Calculated properties

crystal	case	method	remark	electron affinity from the bulk CBM, averaged over both surfaces [eV]
a free-standing (111) film of 6 cation layers cut from monoclinic (P21/c) Hf0.5Zr0.5O2	Hf and Zr in alternate planes, bare	r²SCAN+rVV10	not checked against measurements; the k-mesh can miss a band edge	3.03
free-standing (100) slab of nonpolar orthorhombic (Pbcn) HfO2 with 5 cation layers	pristine surface, indexed using lattice parameters 4.9, 5.7 and 5.2 Å	one-shot HSE06 on r²SCAN+rVV10 orbitals and geometries	not checked against measurements; the k-mesh can miss a band edge	2.29
substrate-free ZrO2 film 6 cation layers thick, cut parallel to the (110) plane of the tetragonal P42/nmc crystal	3.6 × 3.6 × 5.2 Å cell setting, -3% equibiaxial strain, adsorbate-free	one-shot HSE06 on r²SCAN+rVV10 orbitals and geometries	not checked against measurements; it may have no barrier to the lower form; only metastable; the k-mesh can miss a band edge	3.39
freestanding corundum-type Al2O3 (α phase, R-3c) nanosheet with (11-20) faces and a thickness of 6 cation layers	orientation given for a 4.8 × 4.8 × 13.0 Å bulk cell, each surface carrying 1 adsorbed NH3 per 36 Å²	one-shot HSE06 on r²SCAN+rVV10 orbitals and geometries	not checked against measurements; sensitive to the arrangement of H; the k-mesh can miss a band edge	-0.62